Calculated properties

(010) orthorhombic Ti3C2N surface [Immm], Ti3C2N termination above Ti3C2N / DFT-r2SCAN / specific surface energy: 1.60 J/m2
(010) monoclinic C3H5LiO4 surface [P21/c], H termination above O / r2SCAN+rVV10 / filled surface-state level above Ev: 0.44 eV / directionally averaged tensile surface stress: -0.2 N/m